Calculated properties

A neutral Ni vacancy (4-fold site) in Zr2PtNi3Si4 (space group P-4m2) (40-atom cell, from the pure elements) was studied in r2SCAN meta-GGA, where its energy of formation equals 1.2 eV. Within DFT (PBEsol), the point defect As_Cu (site 1 of 2) in kesterite-type Cu2ZnSnSe4 (on 1 of 8 sublattice sites) is found to have a calculated energy separation between the highest filled and lowest empty states of 0.000 eV. Ga3PAsSb (space group Cm) was studied in r2SCANh, where its calculated largest spacing between adjacent energy levels near the Fermi level equals 0.566 eV and its calculated energy separation between the highest filled and lowest empty states equals 0.566 eV. The (110) surface of K3ReH6 (space group No. 225) (6.0-Å-thick slab) was studied in DFT (PBEsol), where its z_max − z_min of the slab's atomic positions equals 4.618 Å and its minimum distance between any two atoms equals 1.715 Å.